monoclinic HfO$_{2}$ (P2$_{1}$/c, no. 14), Hg replacing Hf, net spin 1 μB at charge +1 and 0 μB at charge 0 | DD-r2SCAN (remark: the host also self-traps holes; such values missed their lab check) | spectral width of the emission at T = 0 K (h⁺ capture, initial q = 0): 0.38 eV
β-Si$_{3}$N$_{4}$, Si self-interstitial, net spin 0 μB at charge +2 and 1 μB at charge +1 | HISS (remark: such values missed their lab check) | FWHM at 0 K of the luminescence from electron capture by a centre of charge +2: 0.48 eV | spectral width of the emission at T = 0 K (h⁺ capture, initial q = +1): 0.43 eV
4H-SiC, As replacing Si complexed with a C vacancy, on the hexagonal site of Si and the quasi-cubic site of C, net spin 0 μB at charge +3 and 1 μB at charge +2 | DD-r2SCAN (remark: the pair isn't bound at some charges; such values missed their lab check) | FWHM at 0 K of the luminescence from electron capture by a centre of charge +3: 0.36 eV
c-Si, C interstitial complexed with an O interstitial, net spin 1 μB at charge +1 and 0 μB at charge 0 | DD-r2SCAN (remark: such values missed their lab check) | FWHM at 0 K of the luminescence from electron capture by a centre of charge +1: 0.14 eV | spectral width of the emission at T = 0 K (h⁺ capture, initial q = 0): 0.14 eV
wurtzite GaN, Sc replacing Ga complexed with a N vacancy, net spin 1 μB at charge 0 and 2 μB at charge -1 | DD-r2SCAN (remark: the spin is unsure; such values missed their lab check) | spectral width of the emission at T = 0 K (h⁺ capture, initial q = -1): 0.38 eV